LDA gives a (110)-oriented film of YCu (about 7 Å thick, with Sc for the outermost Y) a density of states within about 0.2 eV of the Fermi energy of 1.120 states/eV per atom.

LDA predicts that NiAgCu2 (10-10) in P-3m1 (4.6 Å film) has a density of states within about 0.2 eV of the Fermi energy of 0.705 states/eV per atom.

PBE predicts that a (10-11)-oriented film of Ti2O (dititanium oxide) (about 11 Å thick) has a density of states within about 0.2 eV of the Fermi energy of 0.589 states/eV per atom.

PBEsol predicts that L10 PdNi (110) (3.8 Å film) has a density of states within about 0.2 eV of the Fermi energy of 1.693 states/eV per atom, a spin polarisation near the Fermi level of -71.94 % and a largest atomic spin magnetic moment of 0.913 μB.

PBE gives O3-LiMoO2 (11-20) (8.3 Å film) a density of states within about 0.2 eV of the Fermi energy of 0.333 states/eV per atom.

PBE predicts that an atomically thin sheet of IrAsI in P3m1 (3 layers) has a density of states within about 0.2 eV of the Fermi energy of 0.555 states/eV per atom.

optB88-vdW gives AuCd (11-20) in R-3m (9.0 Å film) a density of states within about 0.2 eV of the Fermi energy of 0.347 states/eV per atom.

PBE predicts that HfNiGeSi (010) in P2_1/m (5.5 Å film) has a density of states within about 0.2 eV of the Fermi energy of 0.713 states/eV per atom.